Calculated properties

Ti4NbGe3 (100) (space group I4/mcm, No. 140) (10.0 Å film) was studied in PBEsol, where its surface energy γ equals 2.29 J m⁻².
Within r2SCAN+rVV10, Y2CN2O2 (11-20) (space group P-3m1, No. 164) (7.4 Å film) is found to have a surface energy γ of 1.24 J m⁻².